First-principles data

monoclinic LaY<sub>3</sub>Sc<sub>4</sub>O<sub>12</sub> (lanthanum yttrium scandium oxide) [Pm, no. 6]
functional: DFT-PBEsol
ρ: 5.223 g/cc
mean nearest-neighbor separation: 2.118 Å
a-axis length: 5.457 Å
unit-cell edge length b: 7.922 Å
lattice parameter c: 5.718 Å
conventional unit cell angle β: 90.00 deg